Simulation summary

At the DFT (r2SCAN) level, NbCu2Al (P4/mmm) shows a near-Fermi-level density of states (DOS, window half-width ≈ 0.4 eV) of 0.506 states/eV per atom.